Crystal  Space group  System  Functional  Density of states N(E) averaged over approximately EF ± 0.2 eV [states/eV per atom]
rhombohedral AlCTi2  R3m, No. 160  (11-20) surface, 4.5 Å film  HISS  0.402